{"formula": "Fe-Pt-Pd-Mn compound Fe3Pt2Pd3Mn4", "sg": "P2/m, #10", "xc": "PBEsol", "remark": "not the ground state", "D(E) averaged from about 0.4 eV below to about 0.4 eV above EF [states/eV per atom]": 1.115, "near-EF spin polarization [%]": -14.23, "maximum site-projected spin moment [μ_B]": 3.265}
{"formula": "molybdenum titanium vanadium oxide (MoTiV2O8)", "sg": "Cm, #8", "xc": "PBE", "D(E) averaged from about 0.4 eV below to about 0.4 eV above EF [states/eV per atom]": 0.441, "near-EF spin polarization [%]": 62.39, "maximum site-projected spin moment [μ_B]": 1.281}
{"formula": "PbLa2Cu2O6", "sg": "I4/mmm", "xc": "PBE+D3", "D(E) averaged from about 0.4 eV below to about 0.4 eV above EF [states/eV per atom]": 0.188}
{"formula": "gadolinium cobalt boride (GdCo4B4)", "sg": "P42/nmc, #137", "xc": "PBE", "D(E) averaged from about 0.4 eV below to about 0.4 eV above EF [states/eV per atom]": 0.624, "near-EF spin polarization [%]": -0.71, "maximum site-projected spin moment [μ_B]": 6.764}
{"formula": "ReTeMo2O12", "sg": "I4mm, #107", "xc": "PBE", "remark": "doubtful", "D(E) averaged from about 0.4 eV below to about 0.4 eV above EF [states/eV per atom]": 0.232}
{"formula": "tantalum niobium nitride (TaNb5N6)", "sg": "P-6m2, #187", "case": "P = 5 GPa", "xc": "PBE", "D(E) averaged from about 0.4 eV below to about 0.4 eV above EF [states/eV per atom]": 0.203}
{"formula": "ordered Ta0.5Nb0.5N", "sg": "Cm, #8", "case": "uniaxially strained by -1.2% along [001]", "xc": "revTPSS", "D(E) averaged from about 0.4 eV below to about 0.4 eV above EF [states/eV per atom]": 0.126}
{"formula": "SbB7N8", "sg": "Amm2", "xc": "LDA", "remark": "doubtful", "D(E) averaged from about 0.4 eV below to about 0.4 eV above EF [states/eV per atom]": 0.190}
{"formula": "Mg10GaAs", "sg": "Amm2", "xc": "r2SCAN+rVV10", "remark": "doubtful", "D(E) averaged from about 0.4 eV below to about 0.4 eV above EF [states/eV per atom]": 0.339}
{"formula": "hcp scandium", "xc": "WC", "D(E) averaged from about 0.4 eV below to about 0.4 eV above EF [states/eV per atom]": 1.702}
{"formula": "Hf2TiCrN4", "sg": "P2/m", "xc": "PBEsol", "D(E) averaged from about 0.4 eV below to about 0.4 eV above EF [states/eV per atom]": 0.426, "maximum site-projected spin moment [μ_B]": 1.852}
{"formula": "hercynite (ferrous aluminate)", "case": "under biaxial strain of +2.25% in the (001) plane, other dimensions fixed", "xc": "PBEsol", "remark": "doubtful: the average over energy may be far from the value at the Fermi level itself, and can even change the other way", "D(E) averaged from about 0.4 eV below to about 0.4 eV above EF [states/eV per atom]": 0.398}
{"formula": "Rh-Co compound RhCo", "sg": "R-3m, #166", "xc": "PBEsol", "D(E) averaged from about 0.4 eV below to about 0.4 eV above EF [states/eV per atom]": 1.430, "near-EF spin polarization [%]": -26.40, "maximum site-projected spin moment [μ_B]": 1.898}
{"formula": "NbAlN2", "sg": "P-6", "xc": "LDA", "D(E) averaged from about 0.4 eV below to about 0.4 eV above EF [states/eV per atom]": 0.225}
{"formula": "tungsten titanium vanadium oxide (W2TiVO8)", "sg": "Pmmm, #47", "xc": "r2SCAN", "remark": "doubtful", "D(E) averaged from about 0.4 eV below to about 0.4 eV above EF [states/eV per atom]": 0.574}
{"formula": "V2STe2", "sg": "P-6m2", "case": "spins alternating (11-20) planes", "xc": "PBEsol", "D(E) averaged from about 0.4 eV below to about 0.4 eV above EF [states/eV per atom]": 0.785, "maximum site-projected spin moment [μ_B]": 0.996, "energy difference E − EFM (reference initialized as FM) [meV per V atom]": 24.24}
{"formula": "Sc2AlB3N6", "sg": "P3m1, #156", "case": "keeping the Ga2AlB3N6 lattice", "xc": "r2SCAN+rVV10", "D(E) averaged from about 0.4 eV below to about 0.4 eV above EF [states/eV per atom]": 0.288}
{"formula": "cobalt nickel silicide (CoNi4Si10)", "sg": "I4/m, #87", "case": "(001) biaxial strain, ε = -2%", "xc": "LAK", "D(E) averaged from about 0.4 eV below to about 0.4 eV above EF [states/eV per atom]": 0.171}
{"formula": "GeSi8C3", "sg": "Cm", "case": "+1% uniaxial strain along [001]", "xc": "rev-vdW-DF2", "D(E) averaged from about 0.4 eV below to about 0.4 eV above EF [states/eV per atom]": 0.115}
{"formula": "Nb-Ga compound Nb5Ga13", "sg": "Cmmm, #65", "case": "uniaxially strained by -2% along [001]", "xc": "PBE", "D(E) averaged from about 0.4 eV below to about 0.4 eV above EF [states/eV per atom]": 0.273, "total energy per atom referenced to zero strain [meV atom⁻¹]": 3.089, "uniaxial tensile stress (negative in compression) [GPa]": -3.065}
{"formula": "MnVO4", "sg": "P21/c", "case": "+2.4% biaxial strain in the (010) plane", "xc": "WC", "D(E) averaged from about 0.4 eV below to about 0.4 eV above EF [states/eV per atom]": 0.327, "near-EF spin polarization [%]": 69.80, "maximum site-projected spin moment [μ_B]": 3.046}
{"formula": "tantalum niobium tungsten arsenide (TaNbW2As8)", "sg": "Cm, #8", "case": "(100) biaxial strain, ε = -2%", "xc": "PBEsol", "D(E) averaged from about 0.4 eV below to about 0.4 eV above EF [states/eV per atom]": 0.317, "total energy per atom referenced to zero strain [meV atom⁻¹]": 13.96, "mean in-plane stress σ∥ (positive = tensile) [GPa]": -6.589}
{"formula": "Pt2Ni6GeSi7", "sg": "Pm, #6", "xc": "RPBE", "D(E) averaged from about 0.4 eV below to about 0.4 eV above EF [states/eV per atom]": 0.306}
{"formula": "titanium vanadium oxide (TiVO4)", "sg": "P21/c, #14", "xc": "PBE", "D(E) averaged from about 0.4 eV below to about 0.4 eV above EF [states/eV per atom]": 0.424, "near-EF spin polarization [%]": 90.00, "maximum site-projected spin moment [μ_B]": 0.750, "ΔE relative to the Pmn21 configuration [meV atom⁻¹]": 8.474}